MnGaGe (P4/nmm), Al substituting for Ga, 1 in 8 by PBEsol+DMFT => largest lasting moment of a d shell in the paramagnet 2.246 μB, largest instantaneous moment of a d shell 2.785 μB
Ta7NbC4 (P3m1, no. 156) by PBEsol+DMFT => largest lasting moment of a d shell in the paramagnet 0.012 μB, largest instantaneous moment of a d shell 1.679 μB
LaNiO3 (R-3c, no. 167) by PBEsol+DMFT => largest lasting moment of a d shell in the paramagnet 0.563 μB, largest instantaneous moment of a d shell 1.354 μB
CaCu3SiGe3O12 (R-3, no. 148) by PBEsol+DMFT => largest lasting moment of a d shell in the paramagnet 0.861 μB, largest instantaneous moment of a d shell 0.939 μB
YNb2Fe2 (I4/mmm, no. 139) by PBEsol+DMFT => largest lasting moment of a d shell in the paramagnet 0.164 μB, largest instantaneous moment of a d shell 1.792 μB
Tl2Fe3S4 (C2/m, no. 12), neutral missing iron atom (site 1 of 2), supercell size: 36 atoms by PBEsol+DMFT => largest lasting moment of a d shell in the paramagnet 2.682 μB, largest instantaneous moment of a d shell 2.899 μB
Zr3NbGa2C2 (P3m1) by PBEsol+DMFT => largest lasting moment of a d shell in the paramagnet 0.089 μB, largest instantaneous moment of a d shell 1.695 μB
MnCrPt6 (P4/mmm, no. 123) by PBEsol+DMFT => largest lasting moment of a d shell in the paramagnet 3.849 μB, largest instantaneous moment of a d shell 3.964 μB
TiHf2C2N (P3m1, no. 156) by PBEsol+DMFT => largest lasting moment of a d shell in the paramagnet 0.074 μB, largest instantaneous moment of a d shell 1.470 μB
bandylite (H4CuBO4Cl) by PBEsol+DMFT => largest lasting moment of a d shell in the paramagnet 0.889 μB, largest instantaneous moment of a d shell 0.949 μB
Tl2MnCl2Br4(101) surface (I4/mmm, no. 139), 17.1-Å-thick slab by PBEsol+DMFT => largest lasting moment of a d shell in the paramagnet 3.336 μB, largest instantaneous moment of a d shell 3.542 μB
polar orthorhombic zirconia, iron replacing zirconium, site fraction 1/8 by PBEsol+DMFT => largest lasting moment of a d shell in the paramagnet 3.895 μB, largest instantaneous moment of a d shell 4.007 μB
Cs2Mn3Se4 (Ibam), neutral Mn vacancy (site 1 of 2), 36-atom cell by PBEsol+DMFT (remark: not the ground state) => largest lasting moment of a d shell in the paramagnet 4.776 μB, largest instantaneous moment of a d shell 4.800 μB
kagome-staircase nickel orthovanadate, platinum replacing nickel (site 2 of 2), site fraction 1/6 by PBEsol+DMFT => largest lasting moment of a d shell in the paramagnet 1.846 μB, largest instantaneous moment of a d shell 1.894 μB
L12 FePd3, tantalum replacing palladium, site fraction 1/24 by PBEsol+DMFT => largest lasting moment of a d shell in the paramagnet 2.932 μB, largest instantaneous moment of a d shell 3.042 μB
Ru4Co7Ni (P3m1, no. 156), copper replacing ruthenium (site 3 of 4), Cu doping level: 25% by PBEsol+DMFT => largest lasting moment of a d shell in the paramagnet 0.882 μB, largest instantaneous moment of a d shell 1.665 μB
Ca3Fe3Si2SbO14 (P321, no. 150), neutral missing silicon atom, supercell size: 46 atoms by PBEsol+DMFT (remark: not the ground state) => largest lasting moment of a d shell in the paramagnet 4.687 μB, largest instantaneous moment of a d shell 4.716 μB
Ru2CoNi (R-3m) by PBEsol+DMFT => largest lasting moment of a d shell in the paramagnet 0.504 μB, largest instantaneous moment of a d shell 1.602 μB, mass enhancement of the quasiparticles 1.585
IrCoNi2Al4 (R-3m, no. 166) by PBEsol+DMFT => largest lasting moment of a d shell in the paramagnet 0.381 μB, largest instantaneous moment of a d shell 1.346 μB
SrNi2Si2N (I4/mmm, no. 139) by PBEsol+DMFT => largest lasting moment of a d shell in the paramagnet 0.057 μB, largest instantaneous moment of a d shell 0.974 μB
Ti3Fe2Al (P4/mmm), neutral Ti-on-Al antisite, 24-atom cell by PBEsol+DMFT => largest lasting moment of a d shell in the paramagnet 0.545 μB, largest instantaneous moment of a d shell 1.704 μB
RhCo4 (R-3m) by PBEsol+DMFT => largest lasting moment of a d shell in the paramagnet 0.869 μB, largest instantaneous moment of a d shell 1.660 μB, mass enhancement of the quasiparticles 2.284
LaMnRuP2 (I-4m2, no. 119) by PBEsol+DMFT => largest lasting moment of a d shell in the paramagnet 0.424 μB, largest instantaneous moment of a d shell 1.957 μB, mass enhancement of the quasiparticles 1.301
TaNiGa(11-20) surface (P-6m2, no. 187), 8.2-Å-thick slab by PBEsol+DMFT => largest lasting moment of a d shell in the paramagnet 0.111 μB, largest instantaneous moment of a d shell 1.044 μB, mass enhancement of the quasiparticles 1.164
CaZrFe4Si4 (P4/mmm), neutral Si vacancy (4-fold site), 40-atom cell by PBEsol+DMFT => largest lasting moment of a d shell in the paramagnet 1.148 μB, largest instantaneous moment of a d shell 2.014 μB
B2 CoFe (Pm-3m), Sc substituting for Co, 12.5% Sc by PBEsol+DMFT => largest lasting moment of a d shell in the paramagnet 2.250 μB, largest instantaneous moment of a d shell 2.574 μB
TiAu4Zn3 (Cmmm, no. 65) by PBEsol+DMFT => largest lasting moment of a d shell in the paramagnet 0.379 μB, largest instantaneous moment of a d shell 1.685 μB, mass enhancement of the quasiparticles 1.224
FeSi-type cobalt monosilicide by PBEsol+DMFT => largest lasting moment of a d shell in the paramagnet 0.073 μB, largest instantaneous moment of a d shell 1.273 μB
Co3NiS8 (C2/m, no. 12) by PBEsol+DMFT => largest lasting moment of a d shell in the paramagnet 0.120 μB, largest instantaneous moment of a d shell 1.351 μB, mass enhancement of the quasiparticles 1.141
Ru3Co2Cu(010) surface (Amm2, no. 38), 3.9-Å-thick slab by PBEsol+DMFT => largest lasting moment of a d shell in the paramagnet 0.994 μB, largest instantaneous moment of a d shell 1.703 μB, mass enhancement of the quasiparticles 1.944
RuAg6IrPd (Imm2, no. 44) by PBEsol+DMFT => largest lasting moment of a d shell in the paramagnet 1.263 μB, largest instantaneous moment of a d shell 1.871 μB, mass enhancement of the quasiparticles 1.766
Mn2Au9Ag (P4/mmm, no. 123), neutral missing manganese atom, supercell size: 24 atoms by PBEsol+DMFT (remark: not the ground state) => largest lasting moment of a d shell in the paramagnet 4.124 μB, largest instantaneous moment of a d shell 4.189 μB